DFT results

(100)-oriented α-YC2 surface, 5.4 Å thick / LDA (remark: doubtful: it includes the strain energy of another functional's geometry) / surface energy: 1.57 J/m²
(100)-oriented TiAl surface (P4/nmm), 7.0 Å thick / r²SCAN+rVV10 (remark: doubtful: it includes the strain energy of another functional's geometry) / surface energy: 1.98 J/m²
(111)-oriented RhAl3 surface (Pm-3m), 4.4 Å thick / PBE (remark: doubtful: it includes the strain energy of another functional's geometry) / surface energy: 0.82 J/m²
(11-20)-oriented SnGe4SeTe4 surface (R3m), 6.3 Å thick / PET-MAD-S 1.6 (machine-learned potential) / surface energy: 0.44 J/m²
HfTiN (Pmn21), (100) surface, 6.2 Å film / AM05 (remark: doubtful: it includes the strain energy of another functional's geometry) / surface energy: 2.77 J/m²
(010)-oriented Pd2GeSi surface (Pmc2_1), 18.8 Å thick / PET-OMAD-S (machine-learned potential) / surface energy: 1.63 J/m²
(001)-oriented Al2Cu surface (Immm), 16.6 Å thick / PBEsol / surface energy: 1.13 J/m²
Y2O3 (R-3c), (0001) surface, 10.0 Å film / LDA (remark: doubtful: it includes the strain energy of another functional's geometry) / surface energy: 1.69 J/m² [lab value: Y2O3 (cubic, Ia-3): mean surface energy 1.66 J/m² (surface enthalpy)]
(001)-oriented Sc2SnO5 surface (Cmcm), 5.2 Å thick / LDA (remark: doubtful: it includes the strain energy of another functional's geometry) / surface energy: 1.68 J/m²
CeFeSi (P4/nmm), (100) surface, 8.0 Å film / CHGNet 0.3.0 (machine-learned potential) / surface energy: 0.86 J/m²
(001)-oriented eta-AuSn4 surface (Ccce), 6.6 Å thick / PBE / surface energy: 0.40 J/m²
(001)-oriented WGe2 surface (I4/mmm), 12.3 Å thick / r²SCAN+rVV10 (remark: doubtful: it includes the strain energy of another functional's geometry) / surface energy: 1.94 J/m²
(100)-oriented Ga3AsP2 surface (Cmc2_1), 11.6 Å thick / vdW-DF-cx (remark: doubtful: it includes the strain energy of another functional's geometry) / surface energy: 0.87 J/m²
(11-20)-oriented rhombohedral perovskite BiAlO3 surface, 8.0 Å thick / PBEsol / surface energy: 1.30 J/m²
(11-20)-oriented NiSnSb2 surface (R3m), 4.2 Å thick / SevenNet-0 (machine-learned potential) / surface energy: 0.35 J/m²
(010)-oriented MgZnO2 surface (Cm), 6.5 Å thick / MACE-MPA-0 (machine-learned potential) / surface energy: 1.13 J/m²